Simulation summary

Within DFT (PBE), hafnium iron silicide (HfFeSi) (Pnma) is found to have a density of 9.96 g/cm³, an energy above competing phases of -57 meV/atom, a cohesive energy of 6.05 eV/atom and a states at Fermi level of 0.36 per eV per atom.